Calculated properties

We ran DFT-r2SCAN on CrZnAl2 (space group I-4m2) and found that its elastic constant (C11) is 148 GPa, its elastic constant (C12) is 64.1 GPa, its elastic constant (C13) is 57.7 GPa, its elastic constant (C33) is 209 GPa, its elastic constant (C44) is 82.8 GPa and its elastic constant (C66) is 101 GPa.
When TaHf2Sc3N6 (space group C2/m, monoclinic) is calculated with DFT-r2SCAN, the elastic constant (C44) is 191 GPa, the elastic constant (C55) is 190 GPa, the elastic constant (C66) is 182 GPa, the elastic constant (C15) is -22.5 GPa, the elastic constant (C25) is 22.7 GPa and the elastic constant (C35) is 1.6 GPa.
When SnCrTe3 (space group P21/m, monoclinic) is calculated with r2SCAN+rVV10, the elastic constant (C46) is -1.3 GPa.
We ran r2SCAN+U on NiMnP2O7 (space group C2) and found that its elastic constant (C11) is 243 GPa, its elastic constant (C12) is 72.3 GPa, its elastic constant (C13) is 100 GPa, its elastic constant (C22) is 212 GPa, its elastic constant (C23) is 120 GPa and its elastic constant (C33) is 214 GPa.
When C8H9BrOS (space group P-1, triclinic) is calculated with r2SCAN+rVV10, the elastic constant (C45) is -1.9 GPa, the elastic constant (C46) is -1.0 GPa and the elastic constant (C56) is -1.9 GPa.
We ran DFT-r2SCAN on ZnRh4ZrSc2 (space group R-3m, rhombohedral) and found that its elastic constant (C11) is 250 GPa, its elastic constant (C12) is 125 GPa, its elastic constant (C13) is 121 GPa, its elastic constant (C33) is 252 GPa, its elastic constant (C44) is 59.1 GPa and its elastic constant (C14) is -3.5 GPa.
When Pr5Ni6In11 (space group Cmmm) is calculated with DFT-r2SCAN, the elastic constant (C11) is 134 GPa, the elastic constant (C12) is 52.6 GPa, the elastic constant (C13) is 57.8 GPa, the elastic constant (C22) is 137 GPa, the elastic constant (C23) is 57.7 GPa and the elastic constant (C33) is 143 GPa.
When stillwellite-type SrBAsO5 is calculated with DFT-r2SCAN, the elastic constant (C11) is 156 GPa, the elastic constant (C12) is 62.2 GPa, the elastic constant (C13) is 39.7 GPa, the elastic constant (C33) is 241 GPa, the elastic constant (C44) is 46.2 GPa and the elastic constant (C14) is -5.3 GPa.
We ran r2SCAN+rVV10 on V2ZrTe6 (space group C2/m, monoclinic) and found that its elastic constant (C46) is 7.5 GPa.
When Co3Nb (space group R-3m, rhombohedral) is calculated with DFT-r2SCAN, the elastic constant (C11) is 358 GPa, the elastic constant (C12) is 221 GPa, the elastic constant (C13) is 137 GPa, the elastic constant (C33) is 438 GPa, the elastic constant (C44) is 75.3 GPa and the elastic constant (C14) is -43.6 GPa.
When VCuBi2O7 (space group P-1, triclinic) is calculated with DFT-r2SCAN, the elastic constant (C44) is 34.9 GPa, the elastic constant (C55) is 36.9 GPa, the elastic constant (C66) is 45.2 GPa, the elastic constant (C14) is -0.8 GPa, the elastic constant (C15) is 30.3 GPa and the elastic constant (C16) is 5.5 GPa.
When IrP2 (space group P21/c, monoclinic) is calculated with DFT-r2SCAN, the elastic constant (C44) is 127 GPa, the elastic constant (C55) is 121 GPa, the elastic constant (C66) is 144 GPa, the elastic constant (C15) is 19.1 GPa, the elastic constant (C25) is -22.2 GPa and the elastic constant (C35) is -35.5 GPa.
When MgB2S4O16 (space group C2/c, monoclinic) is calculated with DFT-r2SCAN, the elastic constant (C44) is 23.1 GPa, the elastic constant (C55) is 41.2 GPa, the elastic constant (C66) is 27.2 GPa, the elastic constant (C15) is -16.9 GPa, the elastic constant (C25) is 0.4 GPa and the elastic constant (C35) is -10.7 GPa.
We ran r2SCAN+rVV10 on GeSe2F5 (space group C2/m, monoclinic) and found that its elastic constant (C46) is 16.4 GPa.
When Ni3Se8 (space group R-3, rhombohedral) is calculated with DFT-r2SCAN, the elastic constant (C11) is 113 GPa, the elastic constant (C12) is 36.5 GPa, the elastic constant (C13) is 36.9 GPa, the elastic constant (C33) is 116 GPa, the elastic constant (C44) is 44.1 GPa and the elastic constant (C14) is 2.6 GPa.
We ran DFT-r2SCAN on NiMo2WB3 (space group Cmcm, orthorhombic) and found that its elastic constant (C44) is 206 GPa, its elastic constant (C55) is 233 GPa and its elastic constant (C66) is 240 GPa.
We ran r2SCAN+rVV10 on Y3AsSe6 (space group Cmc21, orthorhombic) and found that its elastic constant (C11) is 111 GPa, its elastic constant (C12) is 35.1 GPa, its elastic constant (C13) is 24.2 GPa, its elastic constant (C22) is 99.5 GPa, its elastic constant (C23) is 36.1 GPa and its elastic constant (C33) is 83.2 GPa.
We ran DFT-r2SCAN on Ca2SO6H2 (space group C2/c, monoclinic) and found that its elastic constant (C11) is 105 GPa, its elastic constant (C12) is 42.8 GPa, its elastic constant (C13) is 38.3 GPa, its elastic constant (C22) is 91.3 GPa, its elastic constant (C23) is 36.5 GPa and its elastic constant (C33) is 107 GPa.
We ran DFT-r2SCAN on Bi2Pd6Sr3Sb (space group P-3m1, trigonal) and found that its elastic constant (C11) is 86.1 GPa, its elastic constant (C12) is 46.7 GPa, its elastic constant (C13) is 41.1 GPa, its elastic constant (C33) is 43.2 GPa, its elastic constant (C44) is 26.6 GPa and its elastic constant (C14) is -1.0 GPa.
When Y5GeBi4 (space group I4/m) is calculated with r2SCAN+rVV10, the elastic constant (C11) is 131 GPa, the elastic constant (C12) is 36.2 GPa, the elastic constant (C13) is 19.3 GPa, the elastic constant (C33) is 147 GPa, the elastic constant (C44) is 18.9 GPa and the elastic constant (C66) is 35.4 GPa.
When SnAuP2 (space group C2/m, monoclinic) is calculated with DFT-r2SCAN, the elastic constant (C11) is 253 GPa, the elastic constant (C12) is 29.7 GPa, the elastic constant (C13) is 44.0 GPa, the elastic constant (C22) is 150 GPa, the elastic constant (C23) is 44.6 GPa and the elastic constant (C33) is 79.4 GPa.
We ran DFT-r2SCAN on SnMg2F6 (space group P-31m, trigonal) and found that its elastic constant (C11) is 128 GPa, its elastic constant (C12) is 62.3 GPa, its elastic constant (C13) is 58.1 GPa, its elastic constant (C33) is 84.3 GPa, its elastic constant (C44) is 34.4 GPa and its elastic constant (C15) is -12.2 GPa.
When Ag2In2GeSe6 (space group Cc) is calculated with r2SCAN+rVV10, the elastic constant (C44) is 16.6 GPa, the elastic constant (C55) is 17.5 GPa, the elastic constant (C66) is 17.4 GPa, the elastic constant (C15) is -3.1 GPa, the elastic constant (C25) is -1.0 GPa and the elastic constant (C35) is -3.0 GPa.
When AuAg5Y6 (space group Cmmm, orthorhombic) is calculated with DFT-r2SCAN, the elastic constant (C44) is 33.7 GPa, the elastic constant (C55) is 34.4 GPa and the elastic constant (C66) is 25.5 GPa.
When WZr3N6 (space group Cmc21, orthorhombic) is calculated with DFT-r2SCAN, the elastic constant (C11) is 384 GPa, the elastic constant (C12) is 93.6 GPa, the elastic constant (C13) is 105 GPa, the elastic constant (C22) is 289 GPa, the elastic constant (C23) is 107 GPa and the elastic constant (C33) is 437 GPa.
When Zr2InGa2 (space group P4/mbm) is calculated with DFT-r2SCAN, the elastic constant (C11) is 187 GPa, the elastic constant (C12) is 83.3 GPa, the elastic constant (C13) is 78.3 GPa, the elastic constant (C33) is 178 GPa, the elastic constant (C44) is 102 GPa and the elastic constant (C66) is 75.9 GPa.
When Al3Ni6Mg (space group P21/m, monoclinic) is calculated with DFT-r2SCAN, the elastic constant (C46) is 23.1 GPa.
When La3CI5 (space group P-1, triclinic) is calculated with r2SCAN+rVV10, the elastic constant (C44) is 12.2 GPa, the elastic constant (C55) is 11.7 GPa, the elastic constant (C66) is 10.2 GPa, the elastic constant (C14) is 1.6 GPa, the elastic constant (C15) is 2.6 GPa and the elastic constant (C16) is -0.6 GPa.
We ran DFT-r2SCAN on CuPd3Mg2 (space group P-3m1, trigonal) (remark: elastically unstable) and found that its elastic constant (C11) is 195 GPa, its elastic constant (C12) is 105 GPa, its elastic constant (C13) is 73.0 GPa, its elastic constant (C33) is 227 GPa, its elastic constant (C44) is 23.3 GPa and its elastic constant (C14) is -36.4 GPa.
When ZnBa2Sb2 (space group Cmc21, orthorhombic) is calculated with r2SCAN+rVV10, the elastic constant (C11) is 69.6 GPa, the elastic constant (C12) is 23.7 GPa, the elastic constant (C13) is 25.7 GPa, the elastic constant (C22) is 52.0 GPa, the elastic constant (C23) is 26.5 GPa and the elastic constant (C33) is 42.0 GPa.
We ran r2SCAN+rVV10 on GaCsSe3 (space group P21/c, monoclinic) and found that its elastic constant (C44) is 8.5 GPa, its elastic constant (C55) is 5.1 GPa, its elastic constant (C66) is 11.5 GPa, its elastic constant (C15) is 2.2 GPa, its elastic constant (C25) is 1.3 GPa and its elastic constant (C35) is -4.9 GPa.
We ran DFT-r2SCAN on Pd2IrSc8 (space group C2/m, monoclinic) and found that its elastic constant (C11) is 134 GPa, its elastic constant (C12) is 59.1 GPa, its elastic constant (C13) is 66.7 GPa, its elastic constant (C22) is 142 GPa, its elastic constant (C23) is 61.7 GPa and its elastic constant (C33) is 139 GPa.